DFT results

Formula	Symmetry	Functional	Bulk modulus K [GPa]
Pd2Ga	C2/m	HSE	154
Sr2OPo	P4/nmm	PET-MAD-S 1.6 (machine-learned potential)	47